First-principles data

[r²SCAN+rVV10] KSbN2 (I-42d): density = 4.52 g/cm³, energy above competing phases = 336 meV/atom, cohesive energy = 3.30 eV/atom